Calculations on a Pca2_1 ZrO2 (101) slab in vacuum (8 cation layers) (unpassivated film, in-plane lattice biaxially strained by -3%, c is the polar axis, surface names follow its pre-relaxation polarization) with r2SCAN on r2SCAN+rVV10 geometries (remark: not checked against measurements) yield an energy of the corresponding bulk at the same strain with respect to unstrained monoclinic (P21/c) bulk of 137.6 meV per cation.
Calculations on a free-standing (100) film of 8 cation layers cut from tetragonal (P42/nmc) HfO2 (indexed on a 3.6 × 3.6 × 5.2 Å cell, at -3% biaxial strain, bare) with r2SCAN on r2SCAN+rVV10 geometries (remark: not checked against measurements) yield an energy of the corresponding bulk at the same strain with respect to unstrained monoclinic (P21/c) bulk of 227.7 meV per cation.
With r2SCAN on r2SCAN+rVV10 geometries, we obtain for a Pca2_1 Hf0.5Zr0.5O2 (100) slab in vacuum (6 cation layers) (alternating hafnium and zirconium planes, polar along c, strained +1.5% in both in-plane directions, both faces bare) (remark: not checked against measurements) an energy of the corresponding bulk at the same strain with respect to unstrained monoclinic (P21/c) bulk of 69.1 meV per cation.